Compound  Symmetry  Functional  Result
B2 TiNi  Pm-3m  r2SCAN+D4  Ti spin moment 0.00 μB; Ni spin moment 0.00 μB
B19 TiPt  Pmma  SCAN  Ti spin moment 0.31 μB
C14 TiCr2  -  DFT-r2SCAN  Ti spin moment 0.00 μB; Cr spin moment 0.00 μB
tistarite (titanium(III) oxide)  -  RPBE  Ti spin moment 0.00 μB
B2 TiFe  -  rVV10  Ti spin moment 0.00 μB; Fe spin moment 0.00 μB